Simulation summary

| formula | symmetry | system | theory | remark | change in the relaxed work of separation per Ir atom (its segregation energy from the crystal to the new surface, negative if it embrittles) [eV] | relative change in the relaxed work of separation (from the pure crystal's) [%] |
|---|---|---|---|---|---|---|
| Cu | Fm-3m | cleavage through a sheet of Ir on Cu sites in the (100) plane, 3.92 Ir per nm² or 1 per 4 primitive cells of the plane, neutral cell, cut between atomic planes 1.79 Å apart | PBEsol on rescaled r2SCAN geometries | the same calculation in r2SCAN missed its lab check | 0.64 | 11.1 |